Calculated properties

A vanadium-on-Si substitution neighboring a F-on-C substitution in 4H-CSi (4H polytype, charge +3, spin 1/2, on the quasi-cubic site of C and the quasi-cubic site of Si, about C1 symmetry, nucleus: F with 1 Si at 1.82 Å, part of the defect, 2.82 Å from the atom with the most spin) was studied in HSE06 (remark: rough, as it's sensitive to the k-mesh; in a test radical the isotropic part was over 25% off the all-electron value), where its isotropic ¹⁹F hyperfine coupling a equals 2.00 MHz and its axial ¹⁹F hyperfine coupling b (A∥ = a + 2b) equals 2.31 MHz.
Within r2SCAN on HSE06 geometries, $\mathrm{F_{O}}$-$\mathrm{F_{O}}$ in ferroelectric orthorhombic HfO$_2$ (charge -1, spin 1/2, on the O site with 3 Hf at a mean 2.10 Å and the O site with 4 Hf at a mean 2.18 Å, about C1 symmetry, nucleus: F with 3 Hf at 2.12 to 2.30 Å, 1 F at 2.24 Å and 2 O at 2.32 to 2.43 Å, part of the defect, 3.28 Å from the atom with the most spin) (remark: this charge is never the stable one; the electron may be partly the host's own; in a test radical the isotropic part was over 25% off the all-electron value) is found to have an isotropic ¹⁹F hyperfine coupling a of 68.4 MHz and an axial ¹⁹F hyperfine coupling b (A∥ = a + 2b) of 10.9 MHz.
$\mathrm{Li_{Ga}}$-$\mathrm{F_{O}}$ in β-Ga$_2$O$_3$ in C2/m (charge 0, spin 1/2, on the Ga site with 4 O at a mean 1.84 Å and the O site with 3 Ga at a mean 1.91 Å, about C1 symmetry, nucleus: F with 1 Li at 1.93 Å and 2 Ga at 2.02 to 2.03 Å, part of the defect, 3.01 Å from the atom with the most spin) was studied in HSE06 (remark: in a test radical the isotropic part was over 25% off the all-electron value), where its isotropic ¹⁹F hyperfine coupling a equals -1.13 MHz and its axial ¹⁹F hyperfine coupling b (A∥ = a + 2b) equals 4.66 MHz.
Within r2SCAN on HSE06 geometries, $\mathrm{Hf_{Y}}$-$\mathrm{F_{O}}$ in cubic O$_3$Y$_2$ in Ia$\bar{3}$ (charge -1, spin 1/2, on the Y site with 6 O at a mean 2.28 Å, about C1 symmetry, nucleus: F with 3 Y at 2.26 to 2.38 Å, part of the defect, 2.32 Å from the atom with the most spin) (remark: in a test radical the isotropic part was over 25% off the all-electron value) is found to have an isotropic ¹⁹F hyperfine coupling a of 12.2 MHz and an axial ¹⁹F hyperfine coupling b (A∥ = a + 2b) of 2.57 MHz.